First-principles data

Crystal, Symmetry, Functional, Result
NiRh6Ir2, P-1, r2SCAN meta-GGA, mean Bader charge (Ni) 0.30 e; mean Bader charge (Rh) 0.01 e; mean Bader charge (Ir) -0.18 e
VOF, P21/c, r2SCAN+U, quadrupole coupling size (O) 0.983 MHz; highest NQR line (O) 0.268 MHz; field gradient Vzz (F) -6.83 ×10²¹ V/m²; field gradient's asymmetry (F) 0.73
Fr2KYbF6, "Fm-3m, cubic", r2SCAN meta-GGA, formation energy -3.5 eV per atom
Na3FeO3, Cc, r2SCAN+U, theoretical band gap 2.7 eV
Ra3CdSi2O8, "P-3m1, trigonal", HSE06 hybrid DFT, theoretical band gap 5.0 eV
Ca2Zn3GaAl4, "P-4m2, tetragonal", r2SCAN meta-GGA, mean Bader basin volume (Ca) 14.5 Å³; mean Bader basin volume (Zn) 25.6 Å³; mean Bader basin volume (Ga) 25.8 Å³; mean Bader basin volume (Al) 15.4 Å³
Bi2O(SO4)2, "P-1, triclinic", r2SCAN shifted to the HSE06 gap + spin-orbit coupling, refractive index at long wavelengths 1.87; electronic permittivity 3.49; refractive index at 589 nm 1.91; birefringence at long wavelengths 0.019; birefringence at 589 nm 0.023; Abbe number 26
La6CoRh2Au, "R3, rhombohedral", r2SCAN meta-GGA, mean Bader charge (La) 1.07 e; mean Bader charge (Co) -1.54 e; mean Bader charge (Rh) -1.71 e; mean Bader charge (Au) -1.48 e
CrFe14Ge, "Cmmm, orthorhombic", r2SCAN meta-GGA, theoretical band gap 0.0 eV
Ag3Zn2Ga4, "P3m1, trigonal", r2SCAN meta-GGA, absorption of a small sphere in water (400 to 700 nm) 6.5 μm²/μm³; absorption of a small sphere in water (700 to 1350 nm) 1.7 μm²/μm³
V2Pd6Pt, "C2/m, monoclinic", r2SCAN meta-GGA, volume 15 Å³ per atom
Pd3Cu4Au2, "C2/m, monoclinic", r2SCAN meta-GGA, colour CIELAB (L*) 82; colour CIELAB (a*) 0.00; colour CIELAB (b*) 5; colour CIELAB (C*) 5
TlInP2S7, "C2, monoclinic", HSE06 hybrid DFT, theoretical least direct gap 3.06 eV; theoretical band gap with spin-orbit coupling 2.85 eV; theoretical least direct gap with spin-orbit coupling 3.02 eV
Ba3Ag2Ga2, C2/m, r2SCAN meta-GGA, absorption of a small sphere in water (400 to 700 nm) 28 μm²/μm³; absorption of a small sphere in water (700 to 1350 nm) 7.8 μm²/μm³
La3Pt2Ag2Ge4, "Immm, orthorhombic", r2SCAN meta-GGA, absorption of a small sphere in water (400 to 700 nm) 17 μm²/μm³; absorption of a small sphere in water (700 to 1350 nm) 7.7 μm²/μm³
RbFe(SO4)2, C2/m, r2SCAN+U, field gradient Vzz (S) -2.83 ×10²¹ V/m²; field gradient's asymmetry (S) 0.20; quadrupole coupling size (S) 4.75 MHz; highest NQR line (S) 2.39 MHz
K3VO4, "I-42m, tetragonal", r2SCAN meta-GGA, "electrons per atom (filled shells, K 3p) 6.0; band centre from the valence band top (filled shells, K 3p) -11.91 eV; electrons per atom (filled shells, V 3d) 3.0; band centre from the valence band top (filled shells, V 3d) -2.44 eV; electrons per atom (filled shells, O 2p) 5.0; band centre from the valence band top (filled shells, O 2p) -1.36 eV"
Mn3Fe5, "Cmmm, orthorhombic", r2SCAN meta-GGA, magnetisation 1.87 T; spin polarisation at Fermi level -55 %
CaTh(PO4)2, P-1, r2SCAN meta-GGA, mean Bader charge (Ca) 1.68 e; mean Bader charge (Th) 2.94 e; mean Bader charge (P) 3.88 e; mean Bader charge (O) -1.55 e
Ni2PdCu9, P4/mmm, r2SCAN meta-GGA, unscreened plasma energy of free electrons 6.21 eV; plasmonic quality −ε1/ε2 at 633 nm 0.51; sunlight absorbed by an opaque piece 32 %; daylight through a 10 nm film 25 %; width of hyperbolic range 0.00 eV; mean interband ε2 from 800 to 2500 nm 31
PtBi5, "Cm, monoclinic", r2SCAN+rVV10, interband ε2 (3 eV) 15; interband ε2 (5 eV) 5.6
Nb3C2S, "P63/mmc, hexagonal", r2SCAN meta-GGA, absorption of a small sphere in water (400 to 700 nm) 17 μm²/μm³; absorption of a small sphere in water (700 to 1350 nm) 2.7 μm²/μm³
CrNpMoO6, P-31c, r2SCAN+U, "sizes of spin moments (with spin-orbit coupling, Cr) 2.39 μB; sizes of spin moments (with spin-orbit coupling, Np) 1.29 μB; sizes of spin moments (with spin-orbit coupling, Mo) 1.73 μB; net spin moment (with spin-orbit coupling) 6.92 μB per formula unit"
Nb5GaSb2, "I4/mcm, tetragonal", r2SCAN meta-GGA, absorption of a small sphere in water (400 to 700 nm) 13 μm²/μm³; absorption of a small sphere in water (700 to 1350 nm) 4.4 μm²/μm³